{"formula": "amorphous InGaZnO4 (cooled at 3 K/ps)", "case": "O atom (bonded to 1 In, 1 Ga and 1 Zn; 3.92 Å from the defect) at interstitial H (charge -1; as a hydroxyl; nearest metals In at 2.5 Å, Zn at 2.6 Å, In at 2.6 Å, Ga at 2.8 Å and Zn at 2.8 Å)", "xc": "r²SCAN", "remark": "not checked against measurements; a learned potential made the glass; it may ionize in a larger cell; metals trap two of the electrons, and in HSE06 such forms are almost never as stable as charge +1; without the cell's charged background, about 0.2 eV higher per unit of positive charge; with the core hole its sign may differ", "O 1s binding energy shift in the initial-state approximation, relative to the O mean in the pristine film [eV]": -0.04, "initial-state contribution to the O 1s binding energy shift, referenced to the same atom with no defect present [eV]": 0.32}